- bare NiSi(010), in the setting Pnma, whose b is the shortest axis, Si atom (bonded to 4 Cl, and to Si of the surface) of intact adsorbed SiCl4, coverage 0.89 per nm²: r²SCAN+rVV10 (remark: the thin slab distorts; the surface is metastable, as it has a lower form; at best metastable, as a reacted form is lower) shortest bond length Si-Cl 2.05 Å, longest bond length Si-Cl 2.38 Å, bond length Si-Si (to the surface) 2.40 Å, height above the adsorbate-free surface's top heavy atom 2.1 Å